{"formula": "Au2Sn2Sb", "sg": "Cmc2_1", "case": "tin-site silicon (SiSn) (next to 3 Au and 1 Sb), 1 out of 12", "xc": "r2SCAN", "near-Fermi-level density of states (DOS, window half-width ≈ 0.4 eV) [states/eV per atom]": 0.376}
{"formula": "Hf8C3N4", "sg": "C2/m", "case": "Zr substituting for Hf (next to 1 C and 4 N), 1 in 16", "xc": "HSE06", "near-Fermi-level density of states (DOS, window half-width ≈ 0.4 eV) [states/eV per atom]": 0.186}
{"formula": "HfNi6Si4", "sg": "P-6m2", "case": "neutral nickel vacancy (VNi) (12-fold site), simulation box of 33 atoms", "xc": "r²SCAN+rVV10", "remark": "doubtful: the average over energy may be far from the value at the Fermi level itself, and can even change the other way", "near-Fermi-level density of states (DOS, window half-width ≈ 0.4 eV) [states/eV per atom]": 0.451}
{"formula": "In5S8", "sg": "I-4m2", "case": "neutral sulfur vacancy (VS) (4-fold site), simulation box of 26 atoms", "xc": "HSE06", "near-Fermi-level density of states (DOS, window half-width ≈ 0.4 eV) [states/eV per atom]": 0.015}
{"formula": "La7Ir3", "sg": "P6_3mc", "case": "neutral iridium self-interstitial (Ir_i), simulation box of 40 atoms", "xc": "PBEsol", "near-Fermi-level density of states (DOS, window half-width ≈ 0.4 eV) [states/eV per atom]": 0.992}
{"formula": "Hf6VBi2", "sg": "P31m", "case": "Sn substituting for Bi, 1 in 6", "xc": "rev-vdW-DF2", "near-Fermi-level density of states (DOS, window half-width ≈ 0.4 eV) [states/eV per atom]": 0.797}
{"formula": "RuIr3", "sg": "P4/mmm", "case": "neutral iridium vacancy (VIr) (next to 12 Ir), simulation box of 32 atoms", "xc": "PBEsol", "near-Fermi-level density of states (DOS, window half-width ≈ 0.4 eV) [states/eV per atom]": 0.923}
{"formula": "Hf4Ni3P8", "sg": "P-4m2", "case": "phosphorus-site selenium (SeP) (site 3 of 4), with 12.5% selenium", "xc": "PBEsol", "near-Fermi-level density of states (DOS, window half-width ≈ 0.4 eV) [states/eV per atom]": 0.385}
{"formula": "TiTaWMo", "sg": "F-43m", "xc": "r²SCAN+rVV10", "near-Fermi-level density of states (DOS, window half-width ≈ 0.4 eV) [states/eV per atom]": 1.147}
{"formula": "Pt2PdGe", "sg": "Fmmm", "case": "platinum-site iron (FePt) (13-fold site), 1 out of 16", "xc": "HSE06", "near-Fermi-level density of states (DOS, window half-width ≈ 0.4 eV) [states/eV per atom]": 0.247, "spin polarization P close to the Fermi level [%]": -13.40, "total magnetic moment per cell [μB]": 3.319, "highest spin moment of any atom [μB]": 3.425}
{"formula": "Sr7Ca3", "sg": "P-1", "xc": "PBEsol", "near-Fermi-level density of states (DOS, window half-width ≈ 0.4 eV) [states/eV per atom]": 1.337}
{"formula": "Rh3IrGe4", "sg": "Pm", "xc": "HSEsol", "near-Fermi-level density of states (DOS, window half-width ≈ 0.4 eV) [states/eV per atom]": 0.361}
{"formula": "Fr2CuF5", "sg": "P4/mmm", "case": "fluorine-site oxygen (OF) (5-fold site), with 5% oxygen", "xc": "r²SCAN+D3(BJ)", "remark": "doubtful: the cells may differ in a second way, such as a distortion that only some of them made, so their differences needn't come from the stated change", "near-Fermi-level density of states (DOS, window half-width ≈ 0.4 eV) [states/eV per atom]": 0.062, "spin polarization P close to the Fermi level [%]": 38.67, "total magnetic moment per cell [μB]": 5, "highest spin moment of any atom [μB]": 1.203}
{"formula": "LaIr2SnGe", "sg": "Cmme", "xc": "PBEsol", "near-Fermi-level density of states (DOS, window half-width ≈ 0.4 eV) [states/eV per atom]": 0.583}
{"formula": "In4N3P", "sg": "P3m1", "xc": "v2-sregTM", "near-Fermi-level density of states (DOS, window half-width ≈ 0.4 eV) [states/eV per atom]": 0.079}
{"formula": "BaMgGa4", "sg": "P6/mmm", "xc": "LDA", "near-Fermi-level density of states (DOS, window half-width ≈ 0.4 eV) [states/eV per atom]": 0.473}